Calculated properties

Q: What does DFT (PBEsol) give for random substitution of copper by palladium in Al<sub>2</sub>Cu in #140 (defect-to-lattice-site ratio 2.9:100, corresponding to 9% of the copper positions)?
A: The N(E<sub>F</sub>) is 0.34 states/(eV atom).

Q: What does ωB97X-D3(BJ) give for the gas-phase conversion of MoI<sub>4</sub> to Mo(CH<sub>3</sub>O)I<sub>3</sub> via protonolysis by CH<sub>3</sub>OH with release of HI?
A: The length of the first reactant's molybdenum–iodine bond undergoing reaction is 2.53 Å, the BO_Mayer(Mo–I) of the reacting bond in reactant 1 is 1.28, the q(Mo) (Hirshfeld, reactant 1) is 0.34 e, the r(H-O) for the reacting bond of reactant 2 is 0.96 Å and the Mayer bond order (MBO) of the reactive H–O bond in the second reactant is 0.98.

Task: estimate the transition-state theory on RPBE with r2SCAN+rVV10's prefactor result for a single W adatom on Ru(0001) with W in a quarter of its top layer (remark: not checked against measurements; the added element's arrangement is assumed).
Answer: Γ<sub>hop</sub> per path in the easiest direction at 25 °C 6.5e-05 s⁻¹, Γ<sub>hop</sub> per path in the easiest direction at 100 °C 0.14 s⁻¹, Γ<sub>hop</sub> per path in the easiest direction at 250 °C 900 s⁻¹ and Γ<sub>hop</sub> per path in the easiest direction at 400 °C 120000 s⁻¹

Q: What does DFT (PBEsol) give for one Ti adatom at the triangular-microfaceted B step of the Os(0001) surface?
A: The adsorption energy difference between the foot of the step and the terrace (step minus terrace, negative if the step is favored) is -0.635 eV.

Q: What does rev-vdW-DF2 give for the band of the symmetric Mo-C stretch of CH3 bonded to three Mo (mixed with the rock of CH3 bonded to three Mo; one mode per cell) at the reacting site after the step GaMe3 → GaMe2* + Me* on clean Mo(110) (computational cell 1.1 nm² in area) (remark: such values missed their lab check in r2SCAN+rVV10; the product may have lower forms)?
A: The harmonic vibrational frequency is 414 cm-1.

Q: What does rev-vdW-DF2 give for the band of the bend of OH bonded to Sn (mixed with the bend of OH bonded to Si; one mode per cell) at the reacting site after the step Sn-O-H* + HfCl4 → Sn-O-HfCl3* + HCl (earlier: SnCl4 binds at O-H and loses Cl as HCl, then H2O replaces the grafted group's Cl with OH, releasing HCl (three times)) on α-cristobalite SiO<sub>2</sub>(101) surface with 4.9 single silanol groups per nm² (computational cell 1.6 nm² in area) (remark: such values missed their lab check in r2SCAN+rVV10; the product may have lower forms)?
A: The harmonic vibrational frequency is 866 cm-1.

Q: What does PBEsol on HSE06 geometries give for an O vacancy with added 2 H (charge +2; 0.4 Å into the amorphous Al2O3 from the interface; nearest its centre are H at 0.7 Å, H at 1.4 Å and O at 1.8 Å) in a stack of Al<sub>2</sub>O<sub>3</sub> on SiO<sub>2</sub> (both amorphous) (remark: atoms' shifts narrowly missed their lab check; one small model of the interface; includes a wider rearrangement of the stack)?
A: The initial-state O 1s binding energy shift due to the defect, for a single atom 2.8 Å from the defect centre is 1.11 eV, the initial-state Al 2p binding energy shift due to the defect, for a single atom 2.9 Å from the defect centre is 2.13 eV, the initial-state O 1s binding energy shift due to the defect, for a single atom 3.1 Å from the defect centre is 1.07 eV, the initial-state O 1s BE shift due to the defect for the atom with the lower of 2 distinct values 3.2 Å from its center is 1.24 eV, the initial-state O 1s core-level shift (CLS) in binding energy due to the defect for a single atom at 3.2 Å from its centre (higher in value of 2 inequivalent sites there) is 1.44 eV and the initial-state Al 2p binding energy shift due to the defect, for a single atom 3.2 Å from the defect centre is 1.20 eV.

Q: What does r2SCAN+rVV10 give for a 6-atom Pt cluster on β-Si3N4(10-10) with 4.5 NH2 and 4.5 NH per nm² (lowest flat-lying form) (remark: a lower flat form between the capping groups may have been missed; the flat form isn't level)?
A: The shortest intracluster Pt–Pt distance is 2.44 Å, the shortest bond length to surface N is 2.11 Å, the cluster charge by Bader (QTAIM) partitioning is -0.65 e, the Hirshfeld net spin population N↑ − N↓ of the cluster is 0.0 μ_B and the cluster–support adhesion energy, E<sub>adh</sub> (gas-phase cluster fixed in the adsorbed geometry as reference, positive for binding) is 7.25 eV.

Q: What does optB88-vdW//rev-vdW-DF2 give for Si<sub>2</sub>H<sub>6</sub>* dissociation into SiH<sub>3</sub>SiH<sub>2</sub>* and H* on the Si-terminated (112) surface of tetragonal MoSi<sub>2</sub> with 7.3 preadsorbed O atoms per nm² (slab area 1.24 × 10⁻¹⁴ cm² per cell) (remark: the same calculation in rev-vdW-DF2 missed its lab check on clean surfaces' barriers; the surface itself rearranges; the layer rearranges into a lower form than its reference; counts from the reactant's rearranged layer; may include a further rebuilding of the surface; a lower path may have been missed)?
A: The transition-state energy relative to the separately adsorbed products is 0.80 eV.

Task: estimate the B2GP-PLYP-D3(BJ)//ωB97X-D3(BJ) result for the gas-phase ion-pair formation e⁻ + SbCl3(NMe3) → SbCl2(NMe3)⁺ + Cl⁻ + e⁻ (remark: not checked against measurements).
Answer: minimum energy thermochemically required for the reaction at 0 K 5.89 eV

Task: estimate the harmonic transition-state theory on rev-vdW-DF2 result for the reaction Si3H8* → SiH3SiHSiH3* + H* on Si-terminated HfSi(210) (axes b < c < a) (remark: this method missed its lab check on barriers; an adsorbate has partly split; the barrier may be too low, as DFT didn't follow the whole path).
Answer: decadic logarithm of the forward rate coefficient in s⁻¹ at 200 °C 6.7, decadic logarithm of the forward rate coefficient in s⁻¹ at 300 °C 8.0 and decadic logarithm of the forward rate coefficient in s⁻¹ at 400 °C 8.9

Task: estimate the DFT (PBEsol) result for the Σ67 (337)[1-10] symmetric tilt grain boundary in rock-salt MgO (remark: from thin grains and few k-points, so it can be tenths of an eV off; the two grains' band edges are offset, which narrows the gap).
Answer: highest occupied level minus bulk valence band maximum 0.19 eV and lowest unoccupied state energy referenced to the bulk conduction-band minimum -1.07 eV

Q: What does r2SCAN meta-GGA give for a Ga atom (bonded to 4 O; 3.55 Å from the defect) at an O vacancy (charge 0; the missing O was bonded to 2 Ga and 1 Zn; nearest metals Ga at 1.5 Å, Ga at 1.6 Å, Zn at 2.4 Å, Ga at 3.3 Å and Zn at 3.5 Å) in amorphous phase of In-Ga-Zn-O with 1:3:6 cation stoichiometry (remark: not checked against measurements; a learned potential made the glass; with the core hole its sign may differ)?
A: The initial-state Ga 1s core-level binding energy shift relative to the Ga average in the defect-free film is -0.51 eV and the defect-induced initial-state shift in the Ga 1s binding energy of the same atom is 0.02 eV.

Q: What does PBEsol ΔSCF on r2SCAN+rVV10 geometries give for a C atom (in C12H10Co2O6; bonded to 3 C and Co) of reacted dicobalt hexacarbonyl tert-butylacetylene (rearranged) on hydroxylated (-111) face of monoclinic-phase ZrO<sub>2</sub> bearing 4.5 bridging OH groups per square nanometer (areal coverage of 0.75 per square nanometer) (remark: not checked against measurements; other products may be lower)?
A: The core-level C 1s binding-energy shift (relative to C bonded to 2 C and 2 Co in gaseous CCTBA) is -0.60 eV.

Task: estimate the HSE06 on r2SCAN+rVV10 geometries result for a bilayer of α-In2Se3-type In2Te3 (fourfold side down) on α-In2Se3-type In2Te3 (fourfold side up) in AcBbA BaAcB stacking (sites labeled bottom to top, uppercase for anions and lowercase for cations) (remark: not checked against measurements).
Answer: computed E<sub>gap</sub> 1.06 eV

Q: What does DFT (PBEsol) give for the band of the antisymmetric Ge-H stretch of GeH3 bonded to Si (4 modes per cell) at the reacting site after the step Ge2H6(g) → GeH3* + GeH3* (at an adatom and the nearest rest atom (bare Si and bare Si)) on clean Si(111)-2×2 with adatoms (1.5 nm² cell) (remark: the product may have lower forms)?
A: The intensity-weighted mean harmonic frequency is 2079 cm-1.